Calculated properties

MnNi3O8Ti2 in #166 by DFT (PBEsol) → density 5.224 g/cm³, mean distance to the nearest neighbour 1.906 Å, lattice constant a 5.927 Å, lattice constant c 14.25 Å, mean distance from Ni to its 6 nearest neighbours 2.050 Å, mean distance from Mn to its 6 nearest neighbours 2.082 Å
YSc3In4O12 in R3 by DFT (PBE) → density 5.628 g/cm³, mean distance to the nearest neighbour 2.113 Å, lattice constant a 5.510 Å, lattice constant c 29.46 Å, mean distance from Sc to its 6 nearest neighbours 2.155 Å, mean distance from Y to its 6 nearest neighbours 2.275 Å
SnPbZrTiO6 in Imm2 by DFT (PBEsol) → density 6.972 g/cm³, mean distance to the nearest neighbour 2.026 Å, lattice constant a 5.607 Å, lattice constant b 5.662 Å, lattice constant c 8.417 Å, mean distance from Pb to its 8 nearest neighbours 2.702 Å
GaAlO3 in R32 by DFT (PBEsol) → density 5.254 g/cm³, mean distance to the nearest neighbour 1.897 Å, lattice constant a 4.894 Å, lattice constant c 13.23 Å, mean distance from Ga to its 6 nearest neighbours 1.999 Å